Computed values

With DFT-PBEsol, we obtain for a perfect crystal of hcp Ru ((10-12) planes pulled apart along their normal at 0 K, in-plane lattice constrained, no shear, smallest repeat cell with slip ruled out, positive for tension) a normal stress (at 14.25% strain) of 42.6 GPa, a normal stress (at 15% strain) of 42.2 GPa, a normal stress (at 18% strain) of 40.5 GPa and a normal stress (at 21% strain) of 39.8 GPa.
Calculations on tetrakis(dimethylamido)zirconium adsorbed on a full inhibitor layer of acetic acid (bound by AcOH + OH* → C2H3O2* + H2O; 3.4 per nm²), less one molecule per cell, on a-SiO2 with a surface OH coverage of 4.1 per nm² (cell footprint 1.45 nm²) with transition-state theory on r2SCAN+rVV10 (remark: not checked against measurements; one patch of a glass that a learned potential made; the slab has a lower form; with estimated vibrations) yield a log10 of the rate constant of molecular desorption in s⁻¹ (150 °C) of 11.5.